{"formula": "CH₃O on Ir(111) with 13.6 preadsorbed F atoms per nm²", "case": "supercell area of 1.03 nm²", "xc": "rev-vdW-DF2", "shortest adsorbate-to-substrate O–Ir bond distance [Å]": 1.89, "longest C-H bond length in the adsorbate [Å]": 1.11, "C–O bond length in the adsorbate [Å]": 1.41}